DFT results

At the DFT (r2SCAN) level, VB3 in P6/mmm, no. 191 shows a volumetric mass density of 4.09 g cm⁻³, a decomposition energy (negative if stable) of 167 meV per atom, a cohesive energy of 6.22 eV per atom and a DOS at the Fermi level of 0.32 per eV per atom. According to DFT (PBE), SrCu2Si2 in I4/mmm has a magnetic moment per atom of 0.00 μB/atom. According to hybrid DFT (HSE06), Ca3PN in Pnma, no. 62 has a calculated smallest direct band-gap energy Eg,dir of 2.10 eV, a volumetric mass density of 2.63 g cm⁻³ and a decomposition energy (negative if stable) of -89 meV per atom. According to hybrid DFT (HSE06), CsHgScSe3 in P21/m has a calculated smallest direct band-gap energy Eg,dir of 1.96 eV.